Ni<sub>8</sub>Cu [I4/mmm] was studied in DFT-PBEsol, where its electronic DOS in a window of about ±0.4 eV centered on the Fermi energy equals 1.516 states/eV per atom, its electron spin polarization in an energy window around E<sub>F</sub> equals -59.48 % and its maximum site-projected spin moment equals 0.589 μ_B.
A neutral vacancy on the Pt sublattice in Pt<sub>2</sub>Pd<sub>5</sub>Al [Pbam] (32-site supercell) was studied in DFT-HSE06, where its electronic DOS in a window of about ±0.4 eV centered on the Fermi energy equals 0.684 states/eV per atom.